Formula & Space group & Theory & Result \\
\hline
BaSrPtZn & R3m & r2SCAN+rVV10 & volume 34.6 Å³/atom \\
Ta5Fe3 & P63/mcm & r²SCAN & Ta 5d PDOS per atom integrated over occupied states 4.1; DOS-weighted average of E − E_F over occupied Ta 5d states -2.35 eV; Fe 3d PDOS per atom integrated over occupied states 6.8; DOS-weighted average of E − E_F over occupied Fe 3d states -2.24 eV \\